First-principles data

Formula, Space group, Case, Method, Average electron effective mass [mₑ]
Be2Zn3S3Te2, No. 160, under +5.4% shear between [0001] and [1-100], PBEsol, 0.20